Simulation summary

## Au4CuSi (P4/mmm)
AM05 results
formation energy: 0.04 eV/atom